At the r2SCAN+rVV10 level, the etch step (*O)2Si(OH)2 + H2O(g) + H2O(g) → (*O)Si(OH)3 + *OH + H2O(g) (H2O breaking the Si-O back bond, with a second H2O as the proton's relay; once the site has reacted with 1 H2O) on a-SiO$_2$ (4.1 OH/nm²) (at the Si that starts bonded to O at 1.61, O at 1.63, O at 1.63 and O at 1.63 Å, whose 1.63 Å bond breaks, 1.45 nm² cell) (remark: not checked against measurements; one patch of a glass that a learned potential made; one site of one small amorphous model; the surface is metastable, as it has a lower form) shows an energy of co-adsorption of both molecules prior to reaction (exothermic negative) of -1.46 eV, an energy of the separated products relative to the separated reactants of -0.33 eV, a net energy change from separated reactants to separated products at the best site located of -0.39 eV, a ΔE (separated reactants → adsorbed products) of -0.92 eV and an E$_{des}$ of the gaseous product of 0.59 eV.